{"compound": "AgAuIn5Pd5", "space_group": "Cm", "method": "r2SCAN", "volume [Å^3/atom]": 20.6}